Simulation summary

[r²SCAN+rVV10 with HSE06 band edges] SiO2(101) [P41212]/trigonal GeO2(10-10) stack, lattice match 2: hole barrier from SiO2 into GeO2 = 0.152 eV, electron barrier from GeO2 into SiO2 = 2.28 eV
[r²SCAN+rVV10] P4/nmm SrHCl(101) on R3m InGaZnO4(11-20): work of separation (WoS) = 1.07 J/m^2, shortest distance across the interface = 1.69 Å, interface dipole = -0.190 eV
[r2SCAN meta-GGA] Ru2Si/Ga2AsSb(110): specific interface energy γ_i = 1.02 J/m^2
[r2SCAN meta-GGA] trigonal Ni2Re7Ti9 [P-31m, no. 162]: atomic volume = 14.7 Å³/atom